| formula | space group | case | functional | remark | net magnetization [μ_B/atom] |
|---|---|---|---|---|---|
| Mn2OSe | I-42d | - | DFT (PBEsol) | not the ground state | 2.4 |
| Mo1 S2 Te2 Ti1 | P6̄m2, #187 | - | rVV10 | - | 0.0 |
| Mo1 S3 Ta1 Te1 | P3m1, #156 | under biaxial strain of +2% in the (0001) plane | r2SCAN+rVV10 | doubtful: a missing or small moment may come from starting with too little spin, or none | 0.0 |
| Cr1 Mn2 Ni1 | P4/mmm, #123 | under uniaxial strain of -0.75% in the [100] direction | DFT-LDA | doubtful | 1.1 |